1. SrLa2Ir (R-3m): DFT (r2SCAN) nearest neighbours (La–Ir) 2.87 Å, nearest neighbours (Sr–Sr) 4.25 Å